Calculated properties

isolated tin adatom on the clean (0001) face of alpha-phase Al₂O₃ | HSE06+D3(BJ)//r2SCAN+rVV10 (remark: the same calculation in r2SCAN+rVV10 missed its lab check on metal adatoms) | adsorption energy from the free atom (negative if bound): -1.921 eV
a-HfO₂/a-InGa₃Zn₂O₈ stack, added F atom (bonded to 2 Hf at 2.13 to 2.19 Å with an angle of 102°; 0.9 Å into the amorphous HfO2 from the interface) at an O vacancy with added 2 F (charge 0; 0.3 Å into the amorphous HfO2 from the interface) in a stack | HSE06 (remark: one small model of the interface) | intrinsic-atomic-orbital (IAO) charge of F (ground state): -0.51 e
hydrogen interstitial (H_i) in a-Al-Sn-Zn-O with Al:Sn:Zn = 1:2:4 | DD-PBE0 (remark: a learned potential made the glass; not checked against measurements; in r2SCAN it would probably ionise first at some sites) | standard deviation over sites of the lowest single-hop barrier (charge -1, H moves among the metals): 0.45 eV
an O vacancy with added N near the interface of amorphous HfO2 on amorphous In3GaZn2O8, 0.1 Å into the amorphous HfO2 from interface 1 | HSE06 (remark: one site in one model; shallow levels aren't counted; includes a wider rearrangement of the stack; a more oxidized form may be more stable) | stable charge with the Fermi level at the VBM of amorphous In3GaZn2O8: 5 e
amorphous InGaZnO₄ with a low mass density of 5.24 g cm⁻³, In atom (neighbours O at 2.14, 2.15, 2.21, 2.21, 2.30 and 2.40 Å; nearest metal Ga at 3.14 Å; 4.56 Å from the defect) at an O vacancy holding one H (charge 0; as H on metal; the missing O was bonded to 2 Ga and 1 Zn; nearest metals Zn at 1.8 Å, Ga at 2.0 Å, Ga at 2.8 Å, Ga at 3.7 Å and Ga at 4.0 Å) | HSE06 on r2SCAN geometries (remark: not checked against measurements; a learned potential made the glass; this method's Ga and In couplings were 30 to 70% too small in two measured radicals; the isotropic part lacks core polarization; this form is never the stable one in HSE06) | isotropic ¹¹⁵In hyperfine coupling: 99.0 MHz | principal ¹¹⁵In hyperfine value (smallest in size): 96.0 MHz | principal ¹¹⁵In hyperfine value (middle in size): 97.0 MHz | principal ¹¹⁵In hyperfine value (largest in size): 104 MHz
one Cd atom on free-standing pristine monolayer 1T-HfS2, at the transition state for passing through | r2SCAN+rVV10 | distance from the sheet's mid-plane: 0.03 Å | Bader charge of Cd: 0.72 e | shortest Cd-S distance: 2.41 Å | shortest Cd-Hf distance: 2.67 Å | deformation energy of the sheet: 4.66 eV
amorphous In-Ga oxide (In:Ga = 3:1), In atom (bonded to 5 O; to 6 O without the defect; 3.85 Å from the defect) at an O vacancy (charge +2; the missing O was bonded to 3 In; nearest metals In at 2.2 Å, In at 2.3 Å, In at 2.4 Å, Ga at 3.6 Å and Ga at 3.8 Å) | r2SCAN (remark: not checked against measurements; a learned potential made the glass; includes a lasting rearrangement of the glass; without the cell's charged background, about 0.2 eV higher per unit of positive charge; with the core hole its sign may differ) | initial-state In 1s binding-energy shift (relative to its element's mean in the defect-free film): 0.77 eV | initial-state In 1s binding-energy shift (relative to the same atom without the defect): 0.37 eV
amorphous In-Ga mixed oxide with a molar In-to-Ga ratio of 2:1, O atom (bonded to 2 In and 2 Ga at 1.94 to 2.23 Å), defect-free, quenched sample 5 | r2SCAN (remark: such values missed their lab check; a learned potential made the glass) | quadrupole coupling C_Q of ¹⁷O: -2.62 MHz | field-gradient asymmetry η: 0.75
gaseous CuO, name: copper monoxide | PBE0-D3(BJ)//ωB97X-D3(BJ) | adiabatic electron affinity: 1.41 eV
freestanding (0001)-oriented film of wurtzite AlN (P63mc, 6 cation layers thick), 2×2 cell, with 2 × (OH⁻ added on the positive face and H⁺ added on the negative face) per 33 Å² cell | r2SCAN on r2SCAN+rVV10 geometries (remark: not checked against measurements; unsure, as the film's gap is nearly or fully closed in r2SCAN+rVV10; includes the effect of the field from its faces' net charge; the bare film is only metastable) | energy change from the bare film (per pair of charges put on the faces, taking up H2O, negative if favorable): -6.051 eV
PH₃ on H-terminated Ge(111), all top-layer Ge dangling bonds capped by H, coverage 0.80 per nm², intact | RPBE-D3//r2SCAN+rVV10 (remark: not checked against measurements) | adsorption energy (negative if bound): -0.14 eV
CH₃NHCH on Co/Si-terminated CoSi₂(110) | r2SCAN+rVV10//rev-vdW-DF2 (remark: the same calculation in rev-vdW-DF2 missed its lab check) | formation energy (against CH4(g), NH3(g) and H2(g)): 1.56 eV
RhCl(PF₃)₂ on Cl-precovered Rh(211) (5.6 Cl/nm²), 1.78 nm² cell | RPBE//rev-vdW-DF2 (remark: the same calculation in rev-vdW-DF2 missed its lab check on clean surfaces; a bond is so stretched that an adsorbate may be little more than its pieces; an adsorbed state may be short-lived; it may split as it lands) | adsorption energy (negative if bound): -0.28 eV | change in adsorption energy from the clean surface (positive if weaker): 1.94 eV
α-quartz SiO₂(101̄0) with 7.6 vicinal silanols per 100 Å², etch step (*O)3Si(OH) + HF(g) → (*O)2SiF(OH) + *OH (HF breaking the Si-O back bond), 1.31 nm² cell | rev-vdW-DF2//r2SCAN+rVV10 (remark: r2SCAN+rVV10 missed its lab check on barriers) | activation barrier (from the adsorbed state): 1.92 eV | transition-state energy (relative to the separated reactants): 1.29 eV
wurtzite-structure ZnO with 4.17% cation-site occupancy by cerium and 4.17% charge-compensating metal-site vacancies, stress-free, one quasi-random Zn44Ce2O48 cell, single domain | HSE06 (remark: not checked against measurements) | piezoelectric constant e33: 0.91 C/m² | piezoelectric constant e31: -0.66 C/m² | piezoelectric constant e15: -0.50 C/m² | piezoelectric constant e31,f of a clamped film: -1.07 C/m²
a-SiO₂/a-InGaZnO₄ stack, Zn atom (bonded to 3 O at 2.00 to 2.07 Å and 1 S at 2.56 Å; bonded to the added S; 2.7 Å into the amorphous InGaZnO4 from the interface) at an O vacancy with added S (charge 0; 1.5 Å into the amorphous InGaZnO4 from the interface) in a stack | r2SCAN ΔSCF on HSE06 geometries (remark: atoms' shifts narrowly missed their lab check; one small model of the interface) | core-level Zn 2p binding-energy shift (relative to the mean line inside the amorphous InGaZnO4 without the defect): 0.40 eV
gaseous Y(NH2)(NEtMe)2⁺, doublet, rearranged, cation of: amidobis(ethylmethylamido)yttrium | ωB97X-D3(BJ) | zero-point energy: 6.623 eV
TiN(111), with a full layer of O in the places of the next N, and H on one O in three, N atom (in C8H27HfN4; bonded to 2 C and Hf) of reacted Hf(NMe2)4 (turned into C8H27HfN4 (with H3 from the slab, on O)), coverage 0.62 per nm² | r2SCAN ΔSCF on r2SCAN+rVV10 geometries (remark: not checked against measurements; an idealized termination; other products may be lower) | initial-state part of the N 1s shift (relative to N bonded to 2 C and Hf in gaseous Hf(NMe2)4, after adding the adsorbate-free surface's work function): 1.57 eV
short-circuited bottom SrRuO₃(001) (SrO-terminated) / tetragonal P4mm BaTiO₃(001) / top Al(001) capacitor, 17 cation planes thick, ending in TiO2, cubic perovskite SrRuO3 and fcc Al strained to fit the film, abrupt single-domain model, polarized away from the top interface, reached by spontaneous reversal from the opposite polarity | PBEsol on r2SCAN+rVV10 geometries (remark: not checked against measurements; an electrode reconstructed; carriers spilled into the film in r2SCAN+rVV10, so barriers and fields reflect a pinned band edge, not the interface) | out-of-plane electric field in the film (negative if it opposes the polarization): 1.1 MV/cm
the gas-phase silylation Co(acac)2 + SiH2Cl2 → Co(SiHCl2)(acac) + Hacac, Hacac: acetylacetone (enol), acac: acetylacetonate | transition-state theory with Eckart tunneling on r2SCAN-D4//ωB97X-D3(BJ) (remark: not checked against measurements) | log10 of the rate constant in cm³ molecule⁻¹ s⁻¹ (100 °C, high-pressure limit): -31.0 | log10 of the rate constant in cm³ molecule⁻¹ s⁻¹ (200 °C, high-pressure limit): -27.5 | log10 of the rate constant in cm³ molecule⁻¹ s⁻¹ (300 °C, high-pressure limit): -25.3 | log10 of the rate constant in cm³ molecule⁻¹ s⁻¹ (400 °C, high-pressure limit): -23.7
tmm adsorbed on Hf/N-terminated HfN(100), tmm: trimethylenemethane | RPBE//rev-vdW-DF2 (remark: the same calculation in rev-vdW-DF2 missed its lab check) | formation energy (against CH4(g) and H2(g)): 3.61 eV
cubic RuSi in Pm3̄m, No. 221, tantalum diffusion by exchange with a vacancy, on Si's site, paired with a vacancy of Si | r2SCAN (remark: this method missed its lab check; may not be converged with the cell's size) | activation energy of diffusion at a fixed vacancy concentration: 4.33 eV
CH3OH adsorbed on Mo(110) precovered with 8.9 Cl per nm², 1.12 nm² cell | rev-vdW-DF2 | net Bader charge on the adsorbate: -0.01 e | work function change on adsorption: 0.05 eV | highest harmonic wavenumber of the adsorbate: 3656 cm-1
amorphous oxide with a metal composition of In:Ga:Zn = 2:1:2, metal with a share of the trapped electrons at an O vacancy (charge 0) | LAK on r2SCAN geometries (remark: such values missed their lab check, which had only other elements; a learned potential made the glass; some sites may ionize in a larger cell) | size of the quadrupole coupling C_Q of ¹¹⁵In (mean over 20 sites where that is In): 206 MHz | size of the quadrupole coupling C_Q of ¹¹⁵In (lowest of 20 sites where that is In): 61 MHz | size of the quadrupole coupling C_Q of ¹¹⁵In (highest of 20 sites where that is In): 374 MHz | scatter (1σ) of the size of the quadrupole coupling C_Q of ¹¹⁵In (over 20 sites where that is In): 91 MHz | size of the quadrupole coupling C_Q of ¹¹⁵In (mean over the 3 sites where it's bonded to 3 O): 316 MHz | size of the quadrupole coupling C_Q of ¹¹⁵In (mean over the 12 sites where it's bonded to 4 O): 201 MHz